Computed values

[scalar-relativistic r²SCAN] single gas-phase pair of neutral O and Cs atoms, most stable electronic state found within the spin-unrestricted approach: expectation value of S² (0.2 Å apart) = 3.75, expectation value of S² (0.25 Å apart) = 3.75, expectation value of S² (0.3 Å apart) = 0.75, expectation value of S² (0.35 Å apart) = 0.75, expectation value of S² (0.4 Å apart) = 0.76, expectation value of S² (0.45 Å apart) = 0.76
[PBE0-D3(BJ)] gas-phase reaction WCl5 + NH3 → WCl4(NH2) + HCl (remark: not checked against measurements; spin-orbit coupling is treated only roughly; the barrier from the reactants' complex may be much higher): activation enthalpy at 298 K (one step, from separated reactants) = 11.2 kJ/mol, activation entropy at 298 K and 1 bar (one step, from separated reactants) = -148 J/(mol K)
[r²SCAN with semicore states] In₂O₃ in the amorphous phase, In atom (bonded to 6 O at 2.10 to 2.27 Å), sample 2, generated by quenching, no defect introduced (remark: such values missed their lab check, which had only other elements; a learned potential made the glass; the sign means little, as η is near 1): quadrupole coupling C_Q of ¹¹⁵In = -161 MHz
[transition-state theory on r²SCAN+rVV10] OH-terminated amorphous Ta₂O₅ (4.7 OH nm⁻²), MoF6 adsorbed, surface cell area 1.27 nm² (remark: not checked against measurements; includes a surface proton's move; one patch of a glass that a learned potential made; the slab has a lower form): Arrhenius activation energy of molecular desorption (250 °C) = 1.54 eV, log10 of the prefactor of molecular desorption in s⁻¹ (250 °C) = 18.0, log10 of the rate constant of molecular desorption in s⁻¹ (150 °C) = -0.4, log10 of the rate constant of molecular desorption in s⁻¹ (250 °C) = 3.1, log10 of the rate constant of molecular desorption in s⁻¹ (350 °C) = 5.5, log10 of the rate constant of molecular desorption in s⁻¹ (450 °C) = 7.2
[rev-vdW-DF2] surface reaction CH₃CHO_ads → CH₃CO_ads + H_ads on single-crystal Ru(0001): C-H distance in the transition state (breaking bond) = 1.43 Å, magnitude of the transition state's imaginary frequency (rigid slab) = 489 cm-1, net Bader charge on the adsorbate in the transition state = -0.53 e, zero-point correction to the forward barrier = -0.13 eV
[DFT (r2SCAN)] Co segregated at the Σ9 (114)[1-10] symmetric tilt grain boundary in bcc W, energetically preferred site, 0.85 nm² of boundary area per solute atom: shortest Co-W distance from the solute = 2.49 Å, Bader charge of the Co solute = -0.58 e, Hirshfeld magnetic moment of the Co solute = 1.27 μB, Voronoi volume of the Co solute = 14.3 Å³
[DFT (r2SCAN)] beta-Si₃N₄, cadmium atom occupying a silicon lattice site, lowest formation energy configuration for each q (remark: not checked against measurements): lowest principal value of the elastic dipole (positive if it expands the crystal) (charge -2, Fermi level at the valence band top) = 19.7 eV, middle principal value of the elastic dipole (positive if it expands the crystal) (charge -2, Fermi level at the valence band top) = 28.6 eV, highest principal value of the elastic dipole (positive if it expands the crystal) (charge -2, Fermi level at the valence band top) = 29.2 eV
[ωB97M-V//r²SCAN+rVV10] TiCl₄ adsorbed at the hydroxylated (001) surface of anatase TiO₂, with a terminal OH density of 4.7 nm⁻², non-dissociative adsorption, θ = 0.78 nm⁻² (remark: not checked against measurements; the real surface's reconstruction is left out; a bond of the surface opens): adsorption energy (negative if bound) = -1.66 eV
[r²SCAN-D4//rev-vdW-DF2] solid form of Ga(C₄H₁₀O)Cl₃ containing the C₄H₁₀O moiety (SMILES CCOCC), molecular solid in P21/c, primitive cell of 4 formula units, assumed to pack like the corresponding aluminum compound (remark: the same calculation in rev-vdW-DF2 missed its lab check on differences between like compounds): static sublimation energy (no vibrations) = 86.5 kJ/mol, sublimation enthalpy at 298 K = 82.3 kJ/mol, D4 dispersion part of the static sublimation energy = 41.7 kJ/mol
[LDA on rescaled PBEsol geometries] cubic NiAl in No. 221, (4 4 -1) face, unreconstructed stepped surface with (110) terraces, edge termination ranked second in stability by PBEsol at midpoint chemical potentials, minimum coordination number 7 (on Ni), Al-deficient by 0.5 atoms per period vs. bulk and terraces (remark: not checked against measurements): work function = 4.91 eV
[rev-vdW-DF2//r²SCAN+rVV10] pristine mixed-dimer-terminated InP(001)-2×4, reaction In(CH3)3(g) → In(CH3)2* + CH3* (dissociative adsorption; In(CH3)2 goes to the P atom and CH3 to the In atom) at the two atoms of one dimer (bare In and bare P), 2.77 nm² supercell (remark: r2SCAN+rVV10 missed its lab check on barriers): activation barrier (from the adsorbed state) = 0.30 eV, transition-state energy (relative to the separated reactants) = -0.48 eV, reverse barrier = 0.69 eV
[PBE0-D3(BJ)//ωB97X-D3(BJ)] gas-phase dissociation Sc(MeCp) → Sc + MeCp (remark: not checked against measurements): bond dissociation energy at 0 K = 3.67 eV